Crystal & Space group & System & Functional & Remark & Result \\
\hline
Ca2Mg2Ag3Au5In4 & Cm & - & r2SCAN meta-GGA & - & volume 20 Å³/atom \\
Co2AlSi2 & P-3m1 & Au substituting for Co, 1 in 12 & OFR2 & doubtful: it includes the strain energy of another functional's geometry & substitution energy 1.9 eV \\
Hf$_{6}$NiTe$_{2}$ & P31m & - & r2SCAN meta-GGA & - & lattice constant a 7.606 Å; lattice constant c 3.665 Å \\
B11 TiAg & P4/nmm & Ta substituting for Ti, 1 in 16 & HSE06 hybrid DFT & - & density of states within about 0.4 eV of the Fermi level 0.370 states/eV per atom \\